Calculated properties

PBEsol on HSE06 geometries gives a substitutional In atom neighboring interstitial O in c-elemental silicon (charge 0, spin 1/2, about Cs symmetry, nucleus: Si with 4 Si at 2.35 to 2.36 Å, 7.47 Å from the atom with the most spin) (remark: the isotropic part lacks core polarization) an isotropic part of the ²⁹Si hyperfine tensor of -19.2 MHz and an A_dip(²⁹Si) (A∥ = A_iso + 2A_dip) of -2.96 MHz.